According to HSE06, interstitial O near the interface of SiO2 on Si(111) (0.6 Å into the Si from interface 1, bonded to 2 Si at charge 0, bonded to 2 Si at charge -2) (remark: one site in one model; one charge is only metastable; its rebonding leaves an atom further out short of a bond; this method missed its lab check; includes rebonding) has a mass-weighted displacement ΔQ between charge states 0 and -1 of 13.0 amu^½ Å.

At the DD-RSH-CAM level, a Kᵢ center in cristobalite-like GeSe₂ (#122) shows a nearest-neighbor K-Se distance (charge state +1) of 2.89 Å.

According to transition-state theory with Eckart tunneling on CCSD(T)//ωB97X-D3(BJ), the reaction of IrCl₃ with HCOOH to form Ir(HCOO)Cl₂ and HCl in the gas phase (remark: the same calculation in ωB97M-V missed its lab check on rates; overstated, as the saddle lies below the reactants; strong spin-orbit coupling is left out; its basis overbinds saddles with such heavy atoms, so the barrier is probably too low) has a log10 of the high-pressure-limit rate constant (cm³ molecule⁻¹ s⁻¹) at 100 °C of -15.4, a log10 of the high-pressure-limit rate constant (cm³ molecule⁻¹ s⁻¹) at 200 °C of -15.2, a log10 of the high-pressure-limit rate constant (cm³ molecule⁻¹ s⁻¹) at 300 °C of -15.0 and a log10 of the high-pressure-limit rate constant (cm³ molecule⁻¹ s⁻¹) at 400 °C of -14.9.

According to G0W0@ωB97X-D3(BJ)//ωB97X-D3(BJ), gaseous RhOF (name: fluorooxorhodium) (remark: not checked against measurements) has a binding energy of occupied level 13, counted from the highest, with levels of like energy grouped of 30.2 eV and a binding energy of occupied level 14, counted from the highest, with levels of like energy grouped of 34.3 eV.

At the ωB97M-V/SMD//B3LYP-D4 level, the Si-N bond-breaking reaction in wet etching of silicon nitride (modeled as a Si(OH)₃-NHSi(OH)₃ cluster) by aqueous HF₂⁻ with NH₄⁺ (1 M pre-complexed etchant, +3 explicit H2O, associative route) (remark: this method missed its lab check) shows an E_elec(RC) rel. to isolated reactants of -65.1 kJ/mol, a relative electronic energy of TS1 (Si–F bond forming, separated reactants = 0) of -33.9 kJ/mol, an electronic energy of adduct IM1 with respect to the separated reactants of -57.8 kJ/mol, an electronic energy of TS2 (H transfer) relative to the separated reactants of -42.4 kJ/mol, an INT2 (adduct) electronic energy relative to infinitely separated reactants of -102.8 kJ/mol and an electronic energy change from the separated reactants to transition state 3 (Si-N bond dissociation) of -86.7 kJ/mol.

According to PBEsol, the band of the rock of CH2 bonded to two C (mixed with the rock of CH3 bonded to C; one mode per cell) at the reacting site after the step N-H* + Ru(EtCp)(dmpd) → N-Ru(EtCp)* + Hdmpd (dmpd = 2,4-dimethylpentadienyl) on β-Si3N4(0001) with 6.0 NH2 and 6.0 NH per nm² (1.5 nm² cell) (remark: such values missed their lab check in r2SCAN+rVV10; the product may have lower forms) has a ν̃_harm of 753 1/cm.

At the r2SCAN on HSE06 geometries level, C_N–Hᵢ in h-BN (at the measured lattice, charge -1, spin 1/2, about C3v symmetry, nucleus: B with 3 N at 1.45 Å, 3.32 Å from the atom with the most spin, mean of 3 alike) (remark: this charge is never the stable one) shows an e²qQ/h for ¹¹B of 3.65 MHz and a spin density integrated over the atom's Voronoi cell of 0.021 electrons.

At the r2SCAN+rVV10 level, the band of the rock of CH3 bonded to N (mixed with the antisymmetric deformation of CH3 bonded to N; the highest in wavenumber of 3 such; 2 modes per cell) at the reacting site after the step O-Mo(NMe2)3* → O-MoH(NMe2)2* + MeN=CH2 (earlier: Mo(NMe2)4 binds at O-H and loses NMe2 as HNMe2) on α-cristobalite SiO2(101) with 4.9 single silanols per nm² (1.6 nm² cell) (remark: such values missed their lab check in r2SCAN+rVV10; the product may have lower forms) shows a harmonic wave number of the lowest-energy mode in the band of 1250 1/cm and a harmonic wave number of the uppermost mode in the band of 1282 1/cm.

At the r2SCAN level, an O atom (bonded to 1 In and 3 Zn; 2.75 Å from the defect) at an O vacancy (charge +2; the missing O was bonded to 2 In and 2 Zn; nearest metals In at 2.2 Å, Zn at 2.2 Å, In at 2.3 Å, Zn at 2.8 Å and Zn at 3.4 Å) in amorphous In-Zn mixed oxide with a molar In-to-Zn ratio of 1:2 (remark: such values missed their lab check; a learned potential made the glass; the sign means little, as η is near 1) shows a ¹⁷O quadrupole coupling constant (C_Q) of -2.16 MHz and an asymmetry ηQ of the quadrupole coupling tensor of 0.94.

At the transition-state theory on RPBE with PBEsol's prefactor level, a lone Zr adatom at a square-microfaceted A step on Ru(0001) (remark: the same calculation in r2SCAN+rVV10 missed its lab check on barriers) shows a rate constant k(25 °C) per path for descent of the step by hopping of 51 s⁻¹, a rate constant k(100 °C) per path for descent of the step by hopping of 6900 s⁻¹, a rate constant k(250 °C) per path for descent of the step by hopping of 1.8e+06 s⁻¹ and a rate constant k(400 °C) per path for descent of the step by hopping of 4.1e+07 s⁻¹.

At the r2SCAN level, missing O atom near the interface of amorphous La₂O₃ with amorphous SiO₂ (a-La₂O₃ side, 4.1 Å from interface 1, site with 4 La nearest neighbors) (remark: one site in one model; a nearby site is lower; a lower state of another sort isn't counted; a lower structure may be missing; the same calculation in HSE06 missed its lab check) shows a (+2/+1) charge transition level above the VBM of amorphous La₂O₃ of 2.40 eV.

At the DD-r2SCAN level, N_O–Ta_Hf in baddeleyite-type HfO₂ (O site, CN = 3 (Hf), d_avg = 2.08 Å, M = 1 μB (q = +3), 0 μB (q = +2), metastable at q = +2) (remark: one charge is never the lowest (negative U); the pair isn't bound at some charges; the host also self-traps holes; such values missed their lab check) shows a vertical emission energy for recombination of a valence band hole with the defect in charge state +2 of 0.92 eV and a Franck-Condon photoionization energy for hole release from charge +3 of 3.61 eV.

According to r2SCAN, an In atom (bonded to 6 O; 3.77 Å from the defect) at an O vacancy (charge 0; the missing O was bonded to 3 In and 1 Zn; nearest metals In at 1.9 Å, Zn at 2.3 Å, In at 2.4 Å, In at 2.5 Å and Zn at 2.8 Å) in In-Ga-Zn oxide (amorphous, 2:1:3 metal atomic ratio) (remark: such values missed their lab check, which had only other elements; a learned potential made the glass; it may ionize in a larger cell) has a ¹¹⁵In NMR quadrupolar coupling parameter C_Q of -208 MHz and an asymmetry ηQ of the quadrupole coupling tensor of 0.49.

At the HSE06 level, a Co_Si center in orthorhombic Si₂CN₄ (#41) (remark: less sure for a partly filled d or f shell; the host's gap may be too narrow; this method missed its lab check) shows a (+/0) donor level above the valence band of 0.18 eV, a (+/0) donor level below the conduction band of 5.60 eV, a (0/-) acceptor level above the valence band of 0.93 eV, a (0/-) acceptor level below the conduction band of 4.85 eV, a (-/2-) double acceptor level above the valence band of 2.79 eV and a (-/2-) double acceptor level below the conduction band of 2.99 eV.

At the rev-vdW-DF2 with spin-orbit coupling level, the GaS(1L)/Ga₂Te₃(1L) stack (polar Ga₂Te₃, α-In₂Se₃ prototype) ((2×2)/(√3×√3)R30° supercell, polar layer strained to match, polarization pointing toward GaS on its tetrahedral side) (remark: not checked against measurements) shows a valence band maximum relative to the vacuum above, at Γ in the supercell's folded zone of -4.591 eV, a fraction of the VBM probability density in layer 1 from the bottom of 100 %, a fraction of the VBM probability density in layer 2 from the bottom of 0.00 %, a conduction band minimum relative to the vacuum above (at 0.13 of the way from M to K in the supercell's folded zone) of -4.436 eV, a contribution of layer 1 from the bottom to the conduction band minimum of 100 % and a contribution of layer 2 from the bottom to the conduction band minimum of 0.00 %.

According to DD-r2SCAN, a La_Zr center in baddeleyite (ZrO₂) (total magnetic moment 1 μB for q = 0 and 0 μB for q = -1) (remark: the same atoms are lower as another defect) has a mass-weighted displacement ΔQ between charge states 0 and -1 of 2.93 amu^½ Å and a maximum ionic displacement between the 0 and -1 charge states of 0.27 Å.

At the r2SCAN level, a Ga atom (with a share of the trapped electrons; neighbours O at 1.90, 1.93, 2.12 and 2.31 Å; nearest metal Ga at 2.70 Å; 1.53 Å from the defect) at an O vacancy (charge 0; the missing O was bonded to 1 In and 2 Ga; nearest metals Ga at 1.5 Å, Ga at 1.6 Å, In at 2.3 Å, Zn at 2.9 Å and Zn at 2.9 Å) in In-Ga-Zn oxide (amorphous, 1:2:1 metal atomic ratio) (remark: not checked against measurements; a learned potential made the glass; with the core hole its sign may differ) shows an initial-state Ga 1s binding energy relative to the average for gallium in the defect-free film of 0.27 eV and an initial-state Ga 1s core-level binding energy shift relative to the same atom in the defect-free structure of 0.17 eV.

According to ωB97M-V/C-PCM//B3LYP-D4, the aqueous cleavage of the Si-Si bond of Si(OSiH3)(SiH3)2-SiH3 (a cluster model of silicon under its native oxide) by OH⁻ (3 further explicit waters, etchant at 1 mol/L, associative path) (remark: this method missed its lab check; the change with temperature is unreliable) has a per-bond log10 TST rate (rate in s⁻¹) for 1 M etchant at T = 80 °C of 6.7.

According to r2SCAN+rVV10, the reaction Ti-O + HCl → Ti-Cl + H-O of one molecule with one Ti-O bond in SrTiO₃ in non-crystalline form (single site picked for low TS energy, d(Ti–O) = 1.8 Å, attacked Ti coordination 5 O, leaving O coordination 2 Ti + 1 Sr, angles to the bond at that O = 95°, 143°) (remark: this method missed its lab check on reaction energies; a learned potential made the glass; other bonds change too; the search is unsure in glasses with a metal; the molecule falls apart with no barrier; the attacked bond doesn't fully break) has a ΔG of reaction at 25 °C, 1 bar per gas of -0.77 eV, a ΔG of reaction at 400 °C, 1 bar per gas of -0.17 eV and a ΔG of reaction at 900 °C, 1 bar per gas of 0.60 eV.

According to RPBE//rev-vdW-DF2, cyclo[CCH₂CH₂CHCHCHCH₂CH]* + O* → cyclo[CCH₂CH₂CCHCH₂CHCH]* + OH* on Ir(100) has a barrier height from the separately adsorbed reactants of 1.04 eV.

According to HSE06-D3(BJ) on r2SCAN+rVV10 geometries, a bilayer of GaSe-type GaInS2 (S-In-Ga-S from the bottom) on SnSe2 midway between AbC AccA and AbC BaaB stacking (sites lettered from the bottom, anions in capitals, strained to a common lattice) (remark: not checked against measurements; sensitive to the layer spacing, which this method didn't relax) has an energy relative to AbC AccA stacking of 23.90 meV per unit cell.

At the rev-vdW-DF2//r2SCAN+rVV10 level, the reaction O-AlMe2* + N2O → O-AlMe(OMe)* + N2 (oxidant's insertion; following O-H* + AlMe3 → O-AlMe2* + CH4; the grafted Al is bonded to one O and one OH of the surface) on hydroxylated α-Al2O3(0001), with 15.3 bridging OH per nm² (1.37 nm² cell) (remark: not checked against measurements) shows an adsorption energy before reaction (negative if bound) of -0.30 eV, a reaction energy with both reactants and products at infinite separation of -3.03 eV, an energy of the separated products relative to the separated reactants, at the best site found of -3.31 eV, a pre-desorption reaction energy, from separated reactants to adsorbed products of -3.20 eV and a ΔE_des of the gaseous product of 0.17 eV.

According to HSE06, In on Ge's site next to a vacancy of Ge in diamond-cubic Ge (Fd-3m) (at the measured lattice, charge 0, spin 1/2, about C2h symmetry, nucleus: Ge with 3 Ge at 2.46 to 2.50 Å and 1 In at 2.87 Å, with the most spin, mean of 2 alike) (remark: probably depends on the cell's size; sensitive to the k-mesh) has a spin density integrated over the atom's Voronoi cell of 0.159 electrons, a PAW-sphere s spin population of the atom of 0.028 electrons and a PAW-sphere p spin population of the atom of 0.074 electrons.

According to rev-vdW-DF2, an ordered monolayer of the carboxylic acid C7H5F9O2 (R-COOH → RCOO* + ½ H2, R = 1H,1H,2H,2H-perfluorohexyl) on unmodified aluminum (111) (2.42 molecules/nm², 1 per cell) (remark: this kind of calculation missed its lab check; such changes were mostly too negative; a thicker slab binds a little more weakly) has a work-function modification Δϕ due to the coating of -0.77 eV.

At the PBEsol level, O atoms randomly occupying interstitial sites in orthorhombic TiSi₂ (#63) (3.0 per 100 lattice sites, begun on the site that a later DFT search found) shows a typical O–O NN distance of 3.87 Å, a typical separation of O from its nearest Ti neighbour of 2.08 Å, a typical separation of O from its nearest Si neighbour of 1.71 Å, a typical Ti–Ti NN distance of 3.26 Å, a typical separation of Ti from its nearest Si neighbour of 2.56 Å and a typical Si–Si NN distance of 2.41 Å.

At the HSE06 level, an O-decorated regular Si-Si bond near the Si₄O₅N₂/Si(001) interface (0.1 Å from interface 2 on the amorphous Si₄O₅N₂ side) (remark: one site in one model; a lower state of another sort isn't counted; the defect moves or rebonds away from this site; not checked against measurements) shows an E_bind of O (isolated-atom reference, positive = stable against loss of the atom), same charge 0 with and without the atom of 6.08 eV, an E_bind (isolated O atom reference, EF = E_VBM(Si), > 0 if bound) of 6.08 eV, an Eb vs. free O atom (EF at Si midgap, positive if bound) of 6.08 eV and a binding energy relative to an isolated O atom with the Fermi level at the Si conduction band minimum (positive = bound) of 6.08 eV.

According to a collision-limit estimate on r2SCAN-D4//PBE0-D3(BJ), the gas-phase reaction AlMeF2 → AlF2 + Me (remark: not checked against measurements) has a log10 of the upper limit to the high-pressure-limit rate constant (s⁻¹) at 200 °C of -18.8, a log10 of the upper limit to the high-pressure-limit rate constant (s⁻¹) at 300 °C of -12.4 and a log10 of the upper limit to the high-pressure-limit rate constant (s⁻¹) at 400 °C of -8.0.

At the PBEsol ΔSCF on HSE06 geometries level, a Si atom (bonded to 4 O at 1.61 to 1.66 Å; bonded to the added O; 1.7 Å into the amorphous SiO2 from the interface) at interstitial O (charge -2; 0.4 Å into the amorphous SiO2 from the interface) in a stack of amorphous Al₂O₃/amorphous SiO₂ heterostructure (remark: atoms' shifts narrowly missed their lab check; one small model of the interface; includes a wider rearrangement of the stack; atoms move off their sites; a lower structure may be missing; the frozen core made Si's shifts 12% too large in test molecules) shows a Si 2p core-electron binding energy shift (ΔCEBE), zeroed at the interior average of the amorphous SiO₂ film without the defect of -1.48 eV, a Si 2p ΔBE (initial-state part, ref. mean BE inside a-SiO₂ without the defect) of -1.31 eV and a Si 2p binding energy shift arising from final-state effects, relative to the average line inside the amorphous SiO₂ in the absence of the defect of -0.17 eV.

According to r2SCAN, an additional Co atom in phosphosilicate glass (PSG) containing one P atom for every eight Si atoms (charge state 0, averaged over cells) (remark: not checked against measurements; the glass is a bond-switching model; a lower path may be missing) has an Em for migration 10 Å away from the lowest-energy site of 2.31 eV.

According to rev-vdW-DF2, the decomposition of Al(C₂H₅)₃* to Al(C₂H₅)₂* + C₂H₅* on amidinate-covered Al/Ni-terminated NiAl(110) at 1.2 iPr-amd/nm² (1.64 nm² cell, iPr-amd: N,N'-diisopropylacetamidinate) (remark: an earlier saddle may be higher) has an aluminum-carbon distance in the activated complex (bond being broken) of 2.63 Å, a ν‡ (magnitude of the imaginary frequency, fixed slab) of 58 1/cm, a Bader charge on the adsorbate in the transition state (net) of 0.06 e and an E_ZPE(TS) − E_ZPE(IS) of -0.01 eV.

At the ωB97X-D3(BJ) level, the reaction of In(CH₃)I₂ with HI to form InI₃ and CH₄ in the gas phase shows an entropy of reaction at 298 K and 1 bar of -28.0 J/(mol K) and a ZPE correction to ΔH_rxn of 11.0 kJ/mol.

According to RPBE ΔSCF on r2SCAN+rVV10 geometries, a C atom (in C4H10N; bonded to 3 H and C; one of 2 alike) of the adsorbed product of the step SiH2(NEt2)2 → SiH2(NEt2)* + NEt2* on bare TiN (100) substrate (surface coverage 0.86 nm⁻²) (remark: not checked against measurements; the program warned about the relaxation's electronic state; the product may have lower forms; the hole is probably overscreened in this small cell) has a core-level C 1s binding-energy shift (relative to C bonded to 3 H and C in gaseous SiH2(NEt2)2, after adding the adsorbate-free surface's work function) of -1.81 eV.